compound  symmetry  method  remark  result
MgNi₂O₃  No. 15  MACE-MPA-0 (machine-learned potential)  not the ground state  Voigt–Reuss–Hill shear modulus 97.80 GPa; Hill-averaged Young's modulus 244.3 GPa; highest Γ-point phonon frequency of the simulation cell 473.0 cm-1; E − E(Immm ordering) -6.909 meV/atom; Poisson's ratio (Hill) 0.249; longitudinal wave velocity of the polycrystalline aggregate 7.329 km s⁻¹
Co₃AgAu₃  No. 107  PET-OMat-S (machine-learned potential)  without LO-TO splitting  ω_max(Γ) 221 cm-1